DFT results

| Formula | Space group | Case | Method | Remark | Result | experiment |
|---|---|---|---|---|---|---|
| orthorhombic CoSnH₃ | Cmcm | - | PBE+D3(BJ) | - | lattice parameter a 3.237 angstrom; unit-cell parameter b 13.18 angstrom; unit cell dimension c 4.684 angstrom; mass density 6.007 g/cm^3; average nearest-neighbor distance 1.482 angstrom; d_min(H–first shell) 0.921 angstrom | - |
| orthorhombic In₄Ga₄As₇Sb | Amm2 | - | PET-OMat-S (machine-learned potential) | without LO-TO splitting | highest-frequency Γ mode without LO–TO splitting 236 cm⁻¹ | - |
| tetragonal Zr₄CoSb | P4/mcc | - | GGA-PBE | - | heat of formation -0.4 eV per atom | - |
| tetragonal Ta₂WRu | P4/mmm | under uniaxial strain of +3% in the [110] direction | r²SCAN | - | average DOS within approximately ±0.2 eV of the Fermi level 0.361 states/eV per atom; E_strained − E_unstrained 12.35 meV atom⁻¹; σ (uniaxial, tension positive) 8.053 GPa | - |
| Cs2O | R-3m | +1.5% uniaxial strain along [1-100] | GGA-PBE | - | unit cell dimension c 22.36 angstrom; mass density 3.947 g/cm^3; average nearest-neighbor distance 2.886 angstrom; d_min(O–first shell) 2.886 angstrom; longest O bond length in the first coordination shell 2.927 angstrom; avg. transverse strain ε_T -0.383 % | unstrained Cs2O (R-3m): density = 4.65 g/cm³; unstrained Cs2O (anti-CdCl2 type, R-3m): a = 4.256, c = 18.99 Å (single crystal, single-crystal X-ray diffraction) |
| wurtzite ZnO | P63mc | -2% uniaxial strain along [11-20] | GLLB-SC | - | calculated E_g^dir 2.185 eV | unstrained ZnO (wurtzite, P63mc): band gap = 3.37 eV |
| tetragonal dirubidium manganese tetrafluoride (Rb₂MnF₄) | I4/mmm | biaxial ε_∥ = -0.75%, (001) plane | GGA-PBEsol | - | max. atomic spin moment m_s 4.484 μ_B; E_strained − E_unstrained 0.741 meV atom⁻¹; avg. in-plane stress (+ = tension) -0.622 GPa | - |
| B1 indium mononitride | - | shear strain of +2.25% between the [110] and [001] directions | GGA-PBEsol | - | total DOS at the Fermi energy 0.005 states/eV per atom; E_strained − E_unstrained 2.463 meV atom⁻¹; τ_shear 2.808 GPa | - |
| monoclinic tetratantalum hafnium pentacarbide (HfTa₄C₅) | C2/m | shear strain of +1.5% between the [010] and [001] directions | PET-OMAD-S (machine-learned potential) | - | E_strained − E_unstrained 1.662 meV atom⁻¹; τ_shear 3.185 GPa | - |
| orthorhombic ordered Ge₀.₅Sn₀.₅O₂ | Cmmm | - | GGA-PBEsol | doubtful | static dielectric constant 14 | - |
| rhombohedral ordered Ba₀.₅Sr₀.₅F₂ | R3̄m | - | GGA-PBEsol | - | softest optical mode frequency at q = 0 (negative if unstable) 78.70 cm⁻¹; orientationally averaged electronic relative permittivity ε_r,∞ 2.357; polarization-averaged long-wavelength refractive index 1.535; birefringence Δn (n_e − n_o) 0.000 | - |
| monoclinic FeCo₂ | C2/m | under uniaxial strain of +1.5% in the [001] direction | GGA-PBEsol | - | average DOS within approximately ±0.2 eV of the Fermi level 0.961 states/eV per atom; spin polarization P close to the Fermi level -53.03 %; max. atomic spin moment m_s 2.461 μ_B; E_strained − E_unstrained 1.908 meV atom⁻¹; σ (uniaxial, tension positive) 3.554 GPa | - |
| hexagonal InNbS₄ | P6̄m2 | - | PBE+D3(BJ) | - | average volume per atom 20 A^3/atom | - |
| monoclinic PbSnSSe | Pm | biaxial ε_∥ = -2%, (001) plane | rev-vdW-DF2 | - | average volume per atom 26 A^3/atom | - |
| Pd2Ni2AuIn5 | Pm | +2% biaxial strain in the (001) plane | GGA-PBEsol | - | longest Ni bond length in the first coordination shell 3.095 angstrom; lattice strain Δd/d_0 of the (001) planes -2.211 % | - |
| rhombohedral PbCdSSe | R3m | - | PET-OMAD-S (machine-learned potential) | - | softest optical mode frequency at q = 0 (negative if unstable) 64.89 cm⁻¹ | - |